We ran r²SCAN on Ag4AuIn [Cmmm] and found that its main component Vzz of the EFG tensor at Au is -7.91 ×10²¹ V/m², its Au-site field-gradient asymmetry parameter is 0.06, its absolute value of eQV_zz/h at the gold nucleus is 105 MHz and its frequency of the uppermost Au NQR line is 52.4 MHz. When Li3PaPu2S6 [C2/m] is calculated with HSE06, the theoretical energy band gap is 0.3 eV. When Y2MgCo2 [Cmmm] is calculated with r²SCAN + spin-orbit coupling, the Mg orbital moment for magnetization along the a axis is -0.002 μB and the orbital magnetic moment of magnesium with spins along c is -0.001 μB. When SrCaPb [Pnma] is calculated with r²SCAN, the effective mass of the electron polaron is 0.27 m_0 and the effective mass of the hole polaron is 0.34 m_0. We ran r²SCAN on Y4SnSb2 [I-42d] and found that its Curie temperature TC is 333 K. When an Al substitutional on Ti in BaTiF6 (barium fluorotitanate) [R-3m] (under the most favorable growth conditions for the defect) is calculated with r²SCAN with HSE06 band edges (remark: further charges may be stable), the energy of defect formation with the Fermi level at the gap centre is 0.09 eV. We ran r²SCAN on SrGeS2 [Pmc21] and found that its rms atomic displacement of strontium per Cartesian direction at 0 K is 0.044 Å, its rms atomic displacement of germanium per Cartesian direction at 0 K is 0.047 Å and its rms atomic displacement of sulfur per Cartesian direction at 0 K is 0.055 Å. We ran r²SCAN on glassy Mn47Sc15Co14P24 (remark: a learned potential made the glass) and found that its harmonic specific heat at 100 K is 0.273 J/g·K, its harmonic specific heat at 150 K is 0.371 J/g·K, its harmonic specific heat at 200 K is 0.424 J/g·K, its harmonic specific heat at 250 K is 0.453 J/g·K, its harmonic specific heat at 300 K is 0.471 J/g·K and its harmonic specific heat at 400 K is 0.490 J/g·K. When Ti2CoIr2CuGa2 [P-4m2] is calculated with r²SCAN + spin-orbit coupling, the magnetocrystalline anisotropy coefficient is -0.30 MJ/m³ and the E_MAE is -0.20 meV per magnetic atom. When alpha-TiAu is calculated with r²SCANh, the enthalpy of formation is -0.5 eV per atom. We ran r²SCAN+rVV10 on the 193Ir Mössbauer spectrum of IrBr2Cl2 [P2/m] and found that its nuclear quadrupole splitting of Ir is -1.88 mm/s, its main component Vzz of the EFG tensor at Ir is -12.2 ×10²¹ V/m² and its Ir-site field-gradient asymmetry parameter is 0.08. When La2Zr2O5Se2 [I4/mmm] is calculated with r²SCAN + spin-orbit coupling, the intrinsic σ/τ at 900 K is 1.8e-05 ×10¹⁸ per Ω m s. We ran HSE06 + spin-orbit coupling on free holes in hexagonal elpasolite Cs2NaAlF6 (remark: The holes are so heavy that they may hop rather than move in bands, which the calculation assumes) and found that its maximum power factor divided by relaxation time at 300 K is 2.3 ×10¹⁰ W/(m K² s), its maximum power factor divided by relaxation time at 600 K is 3.1 ×10¹⁰ W/(m K² s) and its maximum power factor divided by relaxation time at 900 K is 3.6 ×10¹⁰ W/(m K² s). We ran r²SCAN+rVV10 with HSE06 band edges on P-4m2 Ga2AsP(100) [zincblende (110)] on I4mm Pb2ZrTiO6(110) [perovskite (100)] (remark: this method missed its lab check) and found that its conduction band step from Pb2ZrTiO6 to Ga2AsP is 0.50 eV. We ran r²SCAN+rVV10 shifted to the HSE06 gap on CsAgYBr6 [C2] and found that its direct-transition absorption coefficient α(589 nm) is 16 per μm. We ran r²SCAN + spin-orbit coupling on Fe3CoPd4 [C2/m] and found that its magnetocrystalline anisotropy coefficient is 0.30 MJ/m³, its E_MAE is 0.051 meV per magnetic atom, its anisotropy field is 0.55 T, its dimensionless magnetic hardness (κ) is 0.44 and its BH_max limit is 369 kJ/m³. We ran r²SCAN on the 197Au Mössbauer spectrum of Ba2AuAl7 [P-4m2] and found that its nuclear quadrupole splitting of Au is -1.07 mm/s, its main component Vzz of the EFG tensor at Au is -10.1 ×10²¹ V/m² and its Au-site field-gradient asymmetry parameter is 0.00. When MgOs3B4 [Cmcm] is calculated with HSE06 + spin-orbit coupling, the thermoelectric power of the undoped crystal at 300 K with density-of-states scattering is -4 uV/K, the thermoelectric power of the undoped crystal at 600 K with density-of-states scattering is -8 uV/K and the thermoelectric power of the undoped crystal at 900 K with density-of-states scattering is -9 uV/K. We ran r²SCAN on Rb2CrI4 [I4/mmm] and found that its spin-wave stiffness is 204 meV Å² and its exchange stiffness constant is 1.1 pJ/m. We ran r²SCAN+rVV10 on Ba10Bi3Sb3 [P-62m] and found that its Ba–Bi nearest-neighbor distance is 3.48 Å and its Ba–Sb nearest-neighbor distance is 3.48 Å. We ran r²SCAN on Pd9AuSn2 [P4/mmm] and found that its main component Vzz of the EFG tensor at Au is 2.62 ×10²¹ V/m², its Au-site field-gradient asymmetry parameter is 0.00, its absolute value of eQV_zz/h at the gold nucleus is 34.6 MHz and its frequency of the uppermost Au NQR line is 17.3 MHz. We ran r²SCAN+rVV10 shifted to the HSE06 gap on C14H13IN2O3 [P-1] and found that its Abbe's number is 8.0. We ran r²SCAN with HSE06 band edges on a F self-interstitial in Ca2NF (calcium nitride fluoride) [Fd-3m] (under the most favorable growth conditions for the defect) and found that its energy of defect formation with the Fermi level at the gap centre is -0.21 eV. We ran HSE06 on a Sn substitutional on Bi in Bi2MgSe4 [R-3m] (remark: further charges may be stable) and found that its (-1/+1) defect level above the top of the valence band is 0.44 eV and its (-1/+1) defect level below the bottom of the conduction band is 0.76 eV.